First-principles data

| crystal | case | theory | remark | average polar displacement of Zr along a [angstrom] | mean polar off-centring of zirconium along the b axis [angstrom] | mean Zr polar displacement ⟨uc⟩ [angstrom] |
|---|---|---|---|---|---|---|
| Zn/La co-doped SrZrO3 perovskite (1 Zn replacing Zr and 2 La replacing Sr per 8 f.u.) | most stable configuration found, fully relaxed, P1 symmetry, pseudocubic a ≤ b ≤ c | DFT (LDA) | not checked against measurements; includes local shifts around the defects | 0.001 | 0.011 | 0.011 |